First-principles data

We ran DFT-r2SCAN on the Sc-Co-Al compound Sc4Co3Al16 (space group P4/mmm, No. 123) and found that its interband part of Im ε(ω) at a photon energy of 3 eV is 17 and its interband part of Im ε(ω) at a photon energy of 5 eV is 12.

We ran DFT-r2SCAN on CaOs2P2 (space group I4/mmm) and found that its interband part of Im ε(ω) at a photon energy of 0.5 eV is 15, its interband part of Im ε(ω) at a photon energy of 0.75 eV is 16, its interband part of Im ε(ω) at a photon energy of 1 eV is 16, its interband part of Im ε(ω) at a photon energy of 1.25 eV is 16, its interband part of Im ε(ω) at a photon energy of 1.5 eV is 14 and its interband part of Im ε(ω) at a photon energy of 2 eV is 8.1.

When the vanadium chromium boride VCr2B2 (space group P4/mbm, No. 127) is calculated with DFT-r2SCAN, the interband part of Im ε(ω) at a photon energy of 3 eV is 20 and the interband part of Im ε(ω) at a photon energy of 5 eV is 14.

We ran DFT-r2SCAN on the thorium ruthenium carbide Th11Ru12C18 (space group I-43m, No. 217) and found that its interband part of Im ε(ω) at a photon energy of 0.5 eV is 59, its interband part of Im ε(ω) at a photon energy of 0.75 eV is 42, its interband part of Im ε(ω) at a photon energy of 1 eV is 31, its interband part of Im ε(ω) at a photon energy of 1.25 eV is 23, its interband part of Im ε(ω) at a photon energy of 1.5 eV is 23 and its interband part of Im ε(ω) at a photon energy of 2 eV is 20.

We ran DFT-r2SCAN on the Ta-Nb-Tc compound Ta2Nb2Tc (space group I4/mmm, No. 139) and found that its interband part of Im ε(ω) at a photon energy of 0.5 eV is 71, its interband part of Im ε(ω) at a photon energy of 0.75 eV is 49, its interband part of Im ε(ω) at a photon energy of 1 eV is 28, its interband part of Im ε(ω) at a photon energy of 1.25 eV is 21, its interband part of Im ε(ω) at a photon energy of 1.5 eV is 26 and its interband part of Im ε(ω) at a photon energy of 2 eV is 24.

When the barium calcium germanide BaCa2Ge2 (space group P2_1/m, No. 11) is calculated with DFT-r2SCAN, the interband part of Im ε(ω) at a photon energy of 3 eV is 16 and the interband part of Im ε(ω) at a photon energy of 5 eV is 4.1.

When LaRhSn (space group Pnma) is calculated with DFT-r2SCAN, the interband part of Im ε(ω) at a photon energy of 3 eV is 14 and the interband part of Im ε(ω) at a photon energy of 5 eV is 9.5.

We ran DFT-r2SCAN on the Pt-Cu-Zn compound Pt2Cu3Zn3 (space group Pmmm, No. 47) and found that its interband part of Im ε(ω) at a photon energy of 3 eV is 10 and its interband part of Im ε(ω) at a photon energy of 5 eV is 6.7.

We ran DFT-r2SCAN on the tantalum molybdenum carbide Ta4MoC4 (space group I4/m, No. 87) and found that its interband part of Im ε(ω) at a photon energy of 0.5 eV is 62, its interband part of Im ε(ω) at a photon energy of 0.75 eV is 54, its interband part of Im ε(ω) at a photon energy of 1 eV is 37, its interband part of Im ε(ω) at a photon energy of 1.25 eV is 27, its interband part of Im ε(ω) at a photon energy of 1.5 eV is 28 and its interband part of Im ε(ω) at a photon energy of 2 eV is 23.

When the Y-Mg-Bi compound YMgBi2 (space group P4/nmm, No. 129) is calculated with r2SCAN+rVV10, the interband part of Im ε(ω) at a photon energy of 0.5 eV is 29, the interband part of Im ε(ω) at a photon energy of 0.75 eV is 27, the interband part of Im ε(ω) at a photon energy of 1 eV is 23, the interband part of Im ε(ω) at a photon energy of 1.25 eV is 14, the interband part of Im ε(ω) at a photon energy of 1.5 eV is 14 and the interband part of Im ε(ω) at a photon energy of 2 eV is 20.

When the Y-Co compound YCo (space group R-3m, No. 166) is calculated with r2SCAN+rVV10, the interband part of Im ε(ω) at a photon energy of 3 eV is 10 and the interband part of Im ε(ω) at a photon energy of 5 eV is 4.7.

When the La-Co-Ga compound La7Co2Ga2 (space group Cmmm, No. 65) is calculated with DFT-r2SCAN, the interband part of Im ε(ω) at a photon energy of 0.5 eV is 65, the interband part of Im ε(ω) at a photon energy of 0.75 eV is 37, the interband part of Im ε(ω) at a photon energy of 1 eV is 34, the interband part of Im ε(ω) at a photon energy of 1.25 eV is 27, the interband part of Im ε(ω) at a photon energy of 1.5 eV is 24 and the interband part of Im ε(ω) at a photon energy of 2 eV is 22.

When Sr3IrIn (space group Pmmn) is calculated with DFT-r2SCAN, the interband part of Im ε(ω) at a photon energy of 3 eV is 6.3 and the interband part of Im ε(ω) at a photon energy of 5 eV is 2.8.

We ran DFT-r2SCAN on the Ta-W-Rh compound Ta4WRh (space group P4/mmm, No. 123) and found that its interband part of Im ε(ω) at a photon energy of 0.5 eV is 63, its interband part of Im ε(ω) at a photon energy of 0.75 eV is 61, its interband part of Im ε(ω) at a photon energy of 1 eV is 46, its interband part of Im ε(ω) at a photon energy of 1.25 eV is 43, its interband part of Im ε(ω) at a photon energy of 1.5 eV is 35 and its interband part of Im ε(ω) at a photon energy of 2 eV is 26.

When Hf3B3C (space group Cmcm) is calculated with DFT-r2SCAN, the interband part of Im ε(ω) at a photon energy of 0.5 eV is 21, the interband part of Im ε(ω) at a photon energy of 0.75 eV is 19, the interband part of Im ε(ω) at a photon energy of 1 eV is 20, the interband part of Im ε(ω) at a photon energy of 1.25 eV is 24, the interband part of Im ε(ω) at a photon energy of 1.5 eV is 22 and the interband part of Im ε(ω) at a photon energy of 2 eV is 17.

When Zr3PdPt2InAl2 (space group Amm2, No. 38) is calculated with DFT-r2SCAN, the interband part of Im ε(ω) at a photon energy of 3 eV is 13 and the interband part of Im ε(ω) at a photon energy of 5 eV is 12.